Computed values

* HfO2(001) (monoclinic, aminated, 3.8 bridging NH2 + 3.8 bridging OH per nm²), surface Hf atom (bonded to 5 O, and to 2 O of the adsorbate; 1.3 Å below the adsorbate-free surface's top heavy atom) beside reacted CO2 (turned into CH2NO2 (with NH2 from the slab, on Hf)), adsorbed at a surface density of 0.95 × 10¹⁴ per cm²: r2SCAN+rVV10 (remark: the surface is metastable, as it has a lower form; other products may be lower) shortest Hf-O bond distance 1.99 Å, Hf-O bond length (max) 2.21 Å, minimum Hf–O bond distance to the adsorbed species 2.20 Å, longest Hf–O(ads) bond length 2.42 Å